DFT-PBEsol run on ordered Hf0.75Ti0.25O2 [Immm], (001) in-plane biaxial strain of +2.25% (remark: doubtful) finished: electron effective mass m* = 1.44 m_e
WC run on Heusler Co2MnSi [Fm-3m] finished: ⟨v_F⟩ = 5.354 10⁵ m/s, largest local magnetic moment (spin contribution) = 2.851 Bohr magnetons; vs experiment: ordered moment = 3.6 μB (L21, for Mn)